Formula, Case, Theory, Remark, Result
bare W(110) surface, "reaction SiH3(NSi2H6) → SiH3* + NSi2H6* at a full inhibitor layer of aniline (bound by aniline → C6H6N* + ½ H2; 2.7 per nm²), 1.48 nm² surface unit cell, gas-phase pressure of 10 Pa", transition-state theory on optB88-vdW//r²SCAN+rVV10, "not checked against measurements; an unconfirmed saddle; other bonds change too; the product can fall back, so it assumes a further step that takes 1 s; the true top may be higher; with estimated vibrations", "log10 of the net turnover frequency in s⁻¹ at 150 °C, neglecting competing reactions -6.4; log10 of the net turnover frequency in s⁻¹ at 250 °C, neglecting competing reactions -8.6; log10 of the net turnover frequency in s⁻¹ at 350 °C, neglecting competing reactions -10.0"
amorphous HfO2 with 6.7 OH per nm², "reaction O-H* + ZrCp(NMe2)3 → O-Zr(C5H5)(NMe2)2* + HNMe2 (ZrCp(NMe2)3 = (cyclopentadienyl)tris(dimethylamido)zirconium) at a full inhibitor layer of butanethiol (bound by BuSH + OH* → C4H9S* + H2O; 3.3 per nm²), less one molecule per cell,, 1.19 nm² cell, gas at 10 Pa", transition-state theory on ωB97M-V//r²SCAN+rVV10, not checked against measurements; an unconfirmed saddle; one patch of a glass that a learned potential made; with estimated vibrations, Arrhenius activation energy for reaction from the adsorbed state (250 °C) 0.35 eV; log10(k/s⁻¹) from the adsorbed state at 250 °C 7.0; base-10 logarithm of the reverse rate coefficient in s⁻¹ at 250 °C 5.2; log10 of the reactive sticking coefficient at 250 °C -2.2
pristine TiN(100), "reaction C4H12NSi* → CH3* + C3H9NSi* at a full inhibitor layer of bis(dimethylamino)dimethylsilane (bound by SiMe2(NMe2)2 → SiC4H12N* + C2H6N*; 1.1 per nm²), slab cell with a surface area of 1.78 nm²", r²SCAN+rVV10, this method missed its lab check on layers' densities and losses, activation energy (E_act) 1.71 eV
bare Ru(0001) surface, "reaction Ru(acac)2(CO)2 → Ru(acac)2(CO)* + CO* (Ru(acac)2(CO)2 = bis(acetylacetonato)dicarbonylruthenium) at a full inhibitor layer of butanethiol (bound by BuSH → C4H9S* + ½ H2; 5.7 per nm²), less one molecule per cell,, slab cell with a surface area of 1.57 nm²", rev-vdW-DF2//r²SCAN+rVV10, "not checked against measurements; a product has no bond to the surface, and might desorb; other bonds change too; the inhibitors move aside, over an unknown barrier", "reaction energy before product desorption, relative to the separated reactants 2.03 eV"
bare Mo(110) surface, "reaction MoF6 → MoF6* (between the inhibitors) at a full inhibitor layer of trimethoxy(propyl)silane (bound by Si(nPr)(OMe)3 → SiC5H13O2* + CH2O* + ½ H2; 2.0 per nm²), slab cell with a surface area of 1.54 nm²", optB88-vdW//r²SCAN+rVV10, "not checked against measurements; the adsorbed precursor is ionized, so this holds only at about one per cell; the top may be a constrained point on the way into the layer", barrier height measured from the adsorbed state 0.30 eV
bare Co(0001), "bis(cyclopentadienyl)cobalt adsorbed on a full inhibitor layer of butanethiol (bound by BuSH → C4H9S* + ½ H2; 6.1 per nm²), 1.47 nm² cell", rev-vdW-DF2//r²SCAN+rVV10, not checked against measurements; its electronic state is in doubt, "energy of molecular adsorption, with negative values meaning bound -0.31 eV"
"Si₀.₅Ge₀.₅(100) with Si-OH and Ge-H on every dimer, zigzagging between the two sides of the row", "reaction O-H* + Ru(tmm)(CO)3 → O-Ru(CO)3(tmm·H)* (Ru(tmm)(CO)3 = tricarbonyl(trimethylenemethane)ruthenium), slab cell with a surface area of 1.22 nm²", r²SCAN+rVV10, one random arrangement of the alloy, "d_H-C (new bond, product state) 1.09 angstrom; d_Ru-O (new bond, product state) 2.06 angstrom"
"bare WC(0001), W termination", "reaction Ru(tmm)(CO)3 → Ru(tmm)(CO)2* + CO* (Ru(tmm)(CO)3 = tricarbonyl(trimethylenemethane)ruthenium) at a full inhibitor layer of (dimethylamino)trimethylsilane (bound by SiMe3(NMe2) → SiC4H12N* + CH3*; 1.1 per nm²), 0.88 nm² surface unit cell, gas-phase pressure of 10 Pa", transition-state theory on r²SCAN+rVV10, not checked against measurements; with estimated vibrations, "Arrhenius activation energy for reaction from the adsorbed state (250 °C) 0.21 eV; lg(A/s⁻¹) for the forward reaction of the adsorbed reactant, T = 250 °C 13.1; log10(k/s⁻¹) from the adsorbed state at 250 °C 11.0; base-10 logarithm of the reverse rate coefficient in s⁻¹ at 250 °C 8.5; log10(r_fwd / s⁻¹) per site at 250 °C, reverse reaction neglected 4.2"
amorphous SiO₂ with 4.1 OH per 100 Å² of surface, "tricarbonyl(trimethylenemethane)ruthenium adsorbed on a full inhibitor layer of octylphosphonic acid (bound by OctPO3H2 + OH* → PC8H18O3* + H2O; 4.1 per nm²), less one molecule per cell,, slab cell with a surface area of 1.45 nm²", transition-state theory on rev-vdW-DF2//r²SCAN+rVV10, not checked against measurements; one patch of a glass that a learned potential made; the reference layer relaxed to a lower form; the slab has a lower form; with estimated vibrations, log10(k_des/s⁻¹) for molecular desorption at 150 °C 12.7
bare Cu(111) surface, "bis(ethylbenzene)molybdenum adsorbed, slab cell with a surface area of 1.48 nm²", rev-vdW-DF2//r²SCAN+rVV10, this method missed its lab check on desorption; a structure isn't fully relaxed; crowded by its periodic images; the adsorbed molecule is an ion, "energy of molecular adsorption, with negative values meaning bound -1.34 eV"
amorphous Al₂O₃ with 7.2 OH per 100 Å² of surface, "reaction C10H23OSi* + H2 → C10H24OSi + H* at a full inhibitor layer of (dimethylamino)dimethyl(octyl)silane (bound by SiMe2(nOct)(NMe2) + H* → SiC10H23* + C2H7N; 2.7 per nm²), 1.11 nm² surface unit cell, gas-phase pressure of 10 Pa", transition-state theory on optB88-vdW//r²SCAN+rVV10, r2SCAN+rVV10 missed its lab check on layers' densities and losses; crowded by its periodic images; includes a surface proton's move; one patch of a glass that a learned potential made; the loss may only thin the layer; the slab has a lower form, "log10 of the net turnover frequency in s⁻¹ at 150 °C, neglecting competing reactions -25.7; log10 of the net turnover frequency in s⁻¹ at 250 °C, neglecting competing reactions -18.7; log10 of the net turnover frequency in s⁻¹ at 350 °C, neglecting competing reactions -13.9; log10 of the net turnover frequency in s⁻¹ at 450 °C, neglecting competing reactions -10.6"
"amorphous Ta2O5 with 4.7 OH per nm², carrying the product of O-H* + Ru(acac)2(CO)2 → O-Ru(acac)(CO)2* + Hacac", "H2 adsorbed, 1.27 nm² cell, gas at 10 Pa", transition-state theory on ωB97M-V//r²SCAN+rVV10, not checked against measurements; one patch of a glass that a learned potential made; the precursor's own reaction is doubtful; the reference surface relaxed to a lower form; the slab has a lower form, "log₁₀ of the equilibrium fractional surface coverage of the undissociated molecule at 250 °C, reactions excluded -7.1"